First-principles data

| Crystal | Symmetry | Method | Result |
|---|---|---|---|
| Nd2Ti3O9 | C2/c, No. 15 | r2SCAN | volume 12.3 Å³/atom |
| SrAuSb | P63/mmc, No. 194 | r2SCAN+rVV10 | mass density 8.12 g/cm^3; energy relative to competing phases -133 meV atom⁻¹; atomization energy per atom 3.85 eV per atom; D(EF) 0.028 per eV per atom |